{"compound": "zinc-blende AlP", "space_group": "F-43m", "system": "S on P's site", "method": "hybrid DFT (HSE06)", "remark": "further charges may be stable", "(+/0) level relative to the valence band maximum [eV]": 2.24, "donor ionization energy (+/0) [eV]": 0.05}
{"compound": "Sc2Mo3O12", "space_group": "Pbcn", "system": "Zr on Sc's site", "method": "r2SCAN with HSE06 band edges", "remark": "further charges may be stable", "(+/0) level relative to the valence band maximum [eV]": 3.95, "donor ionization energy (+/0) [eV]": 1.19}
{"compound": "4H-silicon carbide", "space_group": "P6₃mc", "system": "V_C, on the 2a site, fractional coordinates 0, 0, 0.19", "method": "DD-RSH-CAM", "remark": "further charges may be stable", "(2+/+) level relative to the valence band maximum [eV]": 1.81, "(2+/+) level's depth below the conduction band minimum [eV]": 1.54, "(+/0) level relative to the valence band maximum [eV]": 1.94, "donor ionization energy (+/0) [eV]": 1.41, "(0/2−) level relative to the valence band maximum [eV]": 2.91, "(0/2−) level's depth below the conduction band minimum [eV]": 0.45}
{"compound": "monoclinic ZrO2", "space_group": "P21/c", "system": "F on O's site next to interstitial F", "method": "DFT (r2SCAN)", "remark": "F_O–F_i(+2) can rearrange into a lower defect; F_O–F_i can rearrange into a lower defect", "(2+/+) level relative to the valence band maximum [eV]": -0.18}